First-principles data

zinc-blende InP [F-43m], B on P's site, neutral, 2 unpaired electrons by PBEsol (remark: rough, as its electronic state depends on the k-points) => boron–indium distance for the 3 closest indium neighbors 2.29 angstrom, 4th shortest B–In interatomic distance 2.32 angstrom